## beta-Si3N4 (0001) with 6.0 OH and 6.0 NH groups per nm², reaction O-H* + Ru(PhEt)(Et-chd) → O-Ru(PhEt)(Et-chd·H)* (Ru(PhEt)(Et-chd) = (1-ethyl-1,4-cyclohexadiene)(ethylbenzene)ruthenium), 1.50 nm² cell, gas at 10 Pa
transition-state theory on r2SCAN+rVV10 results
remark: this method missed its lab check on sticking probabilities; a lower path may exist; the slab has a lower form
Arrhenius activation energy of the reaction from the adsorbed state (250 °C): 1.03 eV
log10 of the prefactor of the reaction from the adsorbed state in s⁻¹ (250 °C): 12.1
log10 of the rate constant of the reaction from the adsorbed state in s⁻¹ (250 °C): 2.2
log10 of the reverse rate constant in s⁻¹ (250 °C): 9.0
log10 of the forward rate per site in s⁻¹, ignoring the reverse reaction (250 °C): -4.5

## gas-phase dissociative ionization e⁻ + WF5(OSiMe3) → WF4(OSiMe3)⁺ + F + 2 e⁻
PBE0-D3(BJ)//ωB97X-D3(BJ) results
remark: not checked against measurements
thermochemical threshold energy at 0 K: 12.20 eV

## reaction Al(CH3)* + H* → Al* + CH4* on Al-terminated γ-TiAl(110)
harmonic transition-state theory on optB88-vdW//rev-vdW-DF2 results
remark: the same calculation in rev-vdW-DF2 missed its lab check on barriers
log10 of the forward rate constant in s⁻¹ (200 °C, per site at unit coverages): -11.6
log10 of the forward rate constant in s⁻¹ (300 °C, per site at unit coverages): -7.3
log10 of the forward rate constant in s⁻¹ (400 °C, per site at unit coverages): -4.3
log10 of the backward rate constant in s⁻¹ (300 °C, per site at unit coverages): -0.4

## free pair of neutral nickel and arsenic atoms, lowest electronic state found, relative to the separate atoms
scalar-relativistic PBE0 results
remark: not checked against measurements
interaction energy (0.25 Å apart): 9511.5 eV
interaction energy (0.3 Å apart): 6239.4 eV
interaction energy (0.35 Å apart): 4188.8 eV
interaction energy (0.4 Å apart): 2831.7 eV
interaction energy (0.45 Å apart): 1984.9 eV
interaction energy (0.5 Å apart): 1441.0 eV

## wurtzite AlN with charge-compensating vacancies on 2.08% of cation sites and 2.08% of N sites, stress-free, Al47N47 cell, uniform polarization reversal through the layered hexagonal structure
DFT-PBEsol results
remark: the same calculation in r2SCAN+rVV10 missed its lab check; real films switch at far lower fields
intrinsic coercive field from the path's steepest slope (forward): 23.9 MV/cm
intrinsic coercive field from the path's steepest slope (backward): 23.9 MV/cm

## ferroelectric orthorhombic HfO2, substitutional Pd on the Hf site
DFT-r2SCAN results
distance from the Pd atom to its nearest neighbour, O (charge -3): 2.11 Å
displacement of the Pd atom from the lattice site (charge -3): 0.45 Å
distance from the Pd atom to its nearest neighbour, O (charge -4): 2.06 Å
displacement of the Pd atom from the lattice site (charge -4): 1.16 Å

## fragmentation of adsorbed CH3NH into CH3 and NH adspecies on Si-terminated CoSi2(111)
optB88-vdW//rev-vdW-DF2 results
remark: not checked against measurements
reaction energy (each species adsorbed separately): 0.33 eV

## IrSi (Pnma), O trapped at a vacancy of Si, O next to 2 Si and 1 Ir
r2SCAN+rVV10 on rescaled r2SCAN geometries results
remark: not checked against measurements
binding energy of interstitial O to the vacancy (positive if they attract, without zero-point energy): 1.27 eV
binding energy of interstitial O to the vacancy (positive if they attract, with zero-point energy from r2SCAN): 1.29 eV